Computed values

MgCd2WO6 [R3] by DFT (LDA) -> CBM effective mass 0.79 mₑ